DFT results

With HSE06 (partly with r2SCAN force constants) + T-matrix and Boltzmann transport, we obtain for the Ge_In defect in zinc blende InP in F-43m, no. 216 (1E20 defects/cc, defect charge +1, free-carrier scattering off) (remark: the same calculation in r2SCAN missed its lab check on dopants that give free carriers) a mean rate of pure mass-difference scattering of phonons by defects at 0.5 THz of 0.0061 ns⁻¹, a mean rate of pure mass-difference scattering of phonons by defects at 1 THz of 0.12 ns⁻¹, a mean rate of pure mass-difference scattering of phonons by defects at 1.5 THz of 0.97 ns⁻¹, a mean rate of pure mass-difference scattering of phonons by defects at 2 THz of 6.6 ns⁻¹ and a mean rate of pure mass-difference scattering of phonons by defects at 3 THz of 38 ns⁻¹.
Calculations on gaseous TiCp (name: (cyclopentadienyl)titanium) with r2SCAN-D4//ωB97X-D3(BJ) (remark: not checked against measurements; a ground state's spin is unsure) yield a vertical IP of 5.60 eV and an adiabatic ionization potential of 5.53 eV.
Calculations on the reaction Ru(EtCp)2 → C14H17Ru* + H* (by C-H scission; Ru(EtCp)2 = bis(ethylcyclopentadienyl)ruthenium) at a full inhibitor layer of (dimethylamino)trimethylsilane (bound by SiMe3(NMe2) → SiC5H14N* + ½ H2; 2.0 per nm²) on bare Co(0001) (1.47 nm² cell, gas at 10 Pa) with transition-state theory on rev-vdW-DF2//r2SCAN+rVV10 (remark: not checked against measurements; assumes that the H is carried off; the inhibitors move aside, over an unknown barrier; with estimated vibrations) yield a lg(r_net / s⁻¹) per site, competing pathways excluded, T = 150 °C of -3.8, a lg(r_net / s⁻¹) per site, competing pathways excluded, T = 250 °C of -3.3 and a lg(r_net / s⁻¹) per site, competing pathways excluded, T = 350 °C of -2.9.
With GGA-PBEsol, we obtain for the band of the torsion of OH bonded to Hf (one mode per cell) at the reacting site before the step Hf-O-H* + ZrCl4 → Hf-O-ZrCl3* + HCl (earlier: HfCl4 binds at O-H and loses Cl as HCl, then H2O replaces the grafted group's Cl with OH, releasing HCl (three times)) on α-cristobalite SiO2(101) with 4.9 single silanols per nm² (1.6 nm² cell) (remark: such values missed their lab check in r2SCAN+rVV10; less sure, as it couples to atoms that were held) a ν̃_harm of 419 1/cm.
Calculations on the gas-phase dissociative ionization e⁻ + HiPr-fmd → (CH3)2CHNCHNH + iPr⁺ + 2 e⁻ (parent molecule: N,N'-diisopropylformamidine) with PBE0-D3(BJ)//ωB97X-D3(BJ) yield a 0 K thermochemical threshold energy of 10.66 eV.
Calculations on the gas-phase reaction Ti(C5Me5)(OMe)3 + HF → Ti(C5Me5)F(OMe)2 + MeOH with transition-state theory on r2SCAN-D4//PBE0-D3(BJ) (remark: not checked against measurements; the reactants first form a complex; the barrier from the reactants' complex may be much higher) yield a lg(k′/s⁻¹) at 200 °C and 100 Pa coreactant partial pressure, pseudo-first-order of 5.6, a lg(k′/s⁻¹) at 300 °C and 100 Pa coreactant partial pressure, pseudo-first-order of 5.0 and a lg(k′/s⁻¹) at 400 °C and 100 Pa coreactant partial pressure, pseudo-first-order of 4.6.
Calculations on the reaction [C4H10O3P]H* + Hf(NEtMe)4 → [C4H10O3P]Hf(NEtMe)3* + HNEtMe (Hf(NEtMe)4 = tetrakis(ethylmethylamido)hafnium) at a full inhibitor layer of butylphosphonic acid (bound by BuPO3H2 → PC4H10O3* + ½ H2; 5.4 per nm²) on clean W(110) (in-plane cell area 1.48 nm²) with optB88-vdW//r2SCAN+rVV10 (remark: not checked against measurements; from a constrained structure, not a true saddle) yield a transition-state energy referenced to the reactants at infinite separation of 5.13 eV and an activation energy from the adsorbed state of 6.12 eV.
With r2SCAN+rVV10, we obtain for rutile-phase TiO2 ((001) thin film, -3% in-plane biaxial strain, P42/mnm structure, parent rutile axes a ≤ b) (remark: not checked against measurements) a cell parameter a of 4.446 Å, a b-axis lattice constant of 4.446 Å, a unit cell parameter c of 3.016 Å and a V/Z of 29.81 Å^3.
Calculations on Ba-doped SrTiO3 perovskite (3 Ba replacing Sr per 4 f.u.) (lowest arrangement found, (001) film at -3% biaxial strain, space group P4mm, pseudocubic axes a ≤ b, single domain at 0 K and fixed strain) with DFT-LDA (remark: the same calculation in r2SCAN+rVV10 missed its lab check; for one orientation of the dopants; the cell is polar, so this may be a frozen ferroelectric's response; r2SCAN+rVV10 missed a lab check of how strain shifts anatase's soft mode; omits the quantum motion that keeps real SrTiO3 non-polar) yield an out-of-plane induced polarization at 1 MV/cm (softer sense) of 2.14 μC/cm2 and an out-of-plane energy storage density at 1 MV/cm (softer polarity) of 1.07 J/cm³.
Calculations on the Tl_Si defect in diamond cubic Si (charge 0, spin 1/2, about C3v symmetry, nucleus: Si with 4 Si at 2.35 to 2.36 Å, 6.14 Å from the atom with the most spin, mean of 3 alike) with r2SCAN on HSE06 geometries (remark: probably depends on the cell's size; the isotropic part lacks core polarization) yield an isotropic HFCC of ²⁹Si of -6.05 MHz and an anisotropic ²⁹Si hyperfine constant b (A∥ = a + 2b) of -3.27 MHz.
With optB88-vdW//rev-vdW-DF2, we obtain for Ni(111) with adsorbed BH2Cl (remark: the same calculation in rev-vdW-DF2 missed its lab check) an adsorption energy E_ads (negative = bound) of -1.76 eV and an E_form (ref. BH3(g), HCl(g), H2(g)) of -2.72 eV.
Calculations on Y on N's site in free-standing monolayer h-BN with HSE06 hybrid DFT (remark: the same atoms are lower as another defect; the spin is unsure; such sites, shapes and spins missed their lab check) yield a N_↑ − N_↓ (q = 0) of 0.0 Bohr magnetons.
With optB88-vdW//rev-vdW-DF2, we obtain for Ni(CO)4 on Si-terminated NiSi2(111) (remark: the same calculation in rev-vdW-DF2 missed its lab check) an adsorption energy E_ads (negative = bound) of -0.50 eV and a formation energy referenced to solid Ni and gas-phase CH4, H2O and H2 of 7.27 eV.
With rev-vdW-DF2, we obtain for epitaxial W strained to the in-plane lattice of Pt(111) (remark: the same calculation in r2SCAN+rVV10 missed its lab check on wetting) a differential formation energy per atom of monolayer 1, unstrained bulk metal reference (wetting if negative) of 0.41 eV, a ΔE per atom for adding monolayer 2 from unstrained bulk metal of 0.27 eV, a ΔE per atom for adding monolayer 3 from unstrained bulk metal of 0.36 eV, a first-monolayer wetting energy per unit area relative to the bulk metal (negative = wetting) of 0.97 J/m^2, a binding energy per atom of the first monolayer relative to free atoms (positive = bound) of 8.32 eV and a first-monolayer subsurface energy relative to the surface overlayer, per atom (negative if burial is favoured) of -1.12 eV.
With rev-vdW-DF2, we obtain for the reaction CH2CHCHCH2* → CH2CHCHCH* + H* on Al-terminated θ-CuAl2(001) a C-H separation at the saddle point for the dissociating bond of 1.87 Å, a magnitude of the TS imaginary frequency with the slab atoms held fixed of 532 1/cm, a net atomic Bader charges summed over the adsorbate in the transition state of -2.73 e and a ΔZPE‡ (forward) of -0.18 eV.
Calculations on the reaction Si(nPr)Cl3 → Si(nPr)Cl2* + Cl* (Si(nPr)Cl3 = trichloro(propyl)silane) on amorphous Al2O3 with 7.2 OH per nm² (1.11 nm² cell) with r2SCAN+rVV10 (remark: this method missed its lab check on barriers; includes a surface proton's move; one patch of a glass that a learned potential made; the slab has a lower form) yield an activation energy from the adsorbed state of 0.92 eV.
With HSE06 ΔSCF on r2SCAN+rVV10 geometries, we obtain for a surface Zr atom (bonded to 6 O, and to Br of the adsorbate; 1.3 Å below the adsorbate-free surface's top heavy atom) beside reacted HBr (split into Br (on Zr) and H (on O)) on clean m-ZrO2(-111) (at a coverage of 0.75/nm²) (remark: its lab check passed, but had no case like this; its calibration, in a metal, may not carry over; other products may be lower; less sure for a transition metal in a compound) a Zr 3d5/2 BE (vs. E_vac of the adsorbate-free surface, one-point calibration to experiment) of 186.78 eV.
With LC-ωPBE-D3(BJ)/SMD//B3LYP-D4, we obtain for the formation of H2O and P(O)(OH)2(OSiH2SiH3) from H3PO4 and SiH2(OH)(SiH3) in aqueous solution (undissociated solutes at 1 mol L⁻¹ in pure water, no explicit solvent molecules) (remark: checked against only a few measurements) a Gibbs free energy change for the reaction at 25 °C of -0.7 kJ mol⁻¹.
With r2SCAN+rVV10//rev-vdW-DF2, we obtain for the elementary step *HCl → *Cl + *H on the Co/Si-terminated (100) surface of CoSi (remark: not checked against measurements; the slab's lower magnetic state isn't used) a reaction energy at infinite separation of the adsorbed species of -0.99 eV.
With optB88-vdW//rev-vdW-DF2, we obtain for the C–O cleavage step CO(ad) → C(ad) + O(ad) on Mo(110) initially covered with 10.7 × 10¹⁴ O atoms per cm² (slab cell with a surface area of 1.12 nm²) (remark: the same calculation in rev-vdW-DF2 missed its lab check on clean surfaces' barriers; the layer has a lower arrangement that the search missed; the layer rearranges into a higher form than its reference, and a lower one may exist) a barrier height from the adsorbed reactant to the transition state of 1.23 eV, an E_a,rev (from separately adsorbed products) of 2.51 eV and a ΔΔE_TS (covered − clean, each vs. gas phase) of 0.72 eV.
With HSE06 on r2SCAN geometries, we obtain for an extra Co atom in amorphous SiOCN with 11% H (charge +1, mean over cells) (remark: not checked against measurements; the glass is a bond-switching model) a barrier for 10 Å migration out of its deepest site of 0.98 eV.
With r2SCAN+rVV10, we obtain for bare Cu(100) a work function of 4.66 eV.
With r2SCAN+rVV10, we obtain for a C atom (bonded to 2 H, O and C) of intact adsorbed EtOH on clean m-HfO2(001) (at a coverage of 0.95/nm²) (remark: the surface is metastable, as it has a lower form; at best metastable, as a reacted form is lower) a d(C–H) of 1.09 Å, a d(C–O) of 1.47 Å, a bonded C–C distance of 1.51 Å and a perpendicular height above the outermost heavy atom of the adsorbate-free substrate of 2.0 Å.
With ωB97M-V/SMD//B3LYP-D4, we obtain for the transition state in the aqueous cleavage of the As-O bond of As(OH)2-OAs(OH)2 (a cluster model of the native oxide of a III-V compound of As) by H2O2 (keeping its O-O bond) (3 further explicit waters, etchant at 1 mol/L, direct path with no adduct; at this point: As-O forms, As-O breaks and H transfer) an As–O(leaving group) Wiberg bond index of 0.08, an IAO-derived charge of the arsenic center of 1.34 e, a partial charge on the leaving oxygen from intrinsic atomic orbital analysis of -0.83 e and a Wiberg bond order of the As–O bond being formed of 0.41.
With PBE0-D3(BJ)//ωB97X-D3(BJ), we obtain for the gas-phase dissociative electron attachment e⁻ + Me2NNH2 → CH3NNH2⁻ + CH3 (parent molecule: 1,1-dimethylhydrazine) (remark: not checked against measurements) a 0 K thermochemical threshold energy of 2.80 eV.
With RPBE on r2SCAN geometries, we obtain for cobalt impurity atoms dissolved in N5 Ta4 in I4/m, no. 87 (rich limits from the elemental reference phases or the onset of spontaneous vacancy formation, neglecting secondary compound phases) (remark: not checked against measurements; this route is in doubt) an activation energy for interstitial diffusion at equilibrium under Ta-rich conditions, referenced to the most stable site of 5.26 eV and an activation energy for interstitial diffusion at equilibrium under N-rich conditions, referenced to the most stable site of 5.33 eV.
With a collision-limit estimate on ωB97M-V//PBE0-D3(BJ) with Lindemann falloff, we obtain for the gas-phase reaction Co2(CO)8 → Co2(CO)7 + CO (remark: not checked against measurements; unsure, as CCSD(T) disagrees; a ground state's spin is unsure; the products need a change of spin) a log k upper limit (base 10, k in s⁻¹) at 300 °C and 100 Pa N2 of 6.8.
Calculations on an In atom (bonded to 5 O at 2.05 to 2.23 Å) in a-InGaO (In:Ga = 3:1) (defect-free, melt-quenched sample 3) with HSE06 on r2SCAN geometries (remark: such values missed their lab check, which had only other elements; a learned potential made the glass) yield a QCC C_Q for In-115 of 180 MHz.
Calculations on the gas-phase reaction InCl3(AsH3) → InCl3 + AsH3 with a collision-limit estimate on ωB97M-V//PBE0-D3(BJ) (remark: not checked against measurements) yield a log10 of an upper bound on the high-pressure rate constant in s⁻¹ at 200 °C of 10.8, a log10 of an upper bound on the high-pressure rate constant in s⁻¹ at 300 °C of 11.9 and a log10 of an upper bound on the high-pressure rate constant in s⁻¹ at 400 °C of 12.6.
Calculations on β-Ga2O3 (C2/m) with Ce on 8.33% of the Ga sites (3.2×10²¹ cm⁻³) (periodic array of neutral dopants, site beside 6 O, at the undoped r2SCAN lattice, no spin-orbit coupling) with TASK on r2SCAN geometries (remark: not checked against measurements; dopant states pin the Fermi level, so the carrier count is an estimate; the valence band edge is ill-defined) yield a mean energy of the lowest majority-spin Ce f level in the conduction band (above the valence band edge) of 4.74 eV, a bottom of the lowest majority-spin Ce f level in the conduction band (above the valence band edge) of 4.70 eV, a top of the lowest majority-spin Ce f level in the conduction band (above the valence band edge) of 4.75 eV, a filling of the lowest majority-spin Ce f level in the conduction band of 91 % and a share on Ce of the lowest majority-spin Ce f level in the conduction band of 97 %.
Calculations on gaseous SnCl3(OSiMe3) (name: trichloro(trimethylsiloxo)tin) with ωB97X-D3(BJ) yield a zero point energy (ZPE) of 3.266 eV.
With rev-vdW-DF2, we obtain for Pd/1H-TaS2 free-standing monolayer with one S2 double vacancy, both S atoms of a column removed (one Pd atom) (remark: not checked against measurements; leaving the opening costs more) an E_b for penetration through the sheet, from the landing site of 1.25 eV.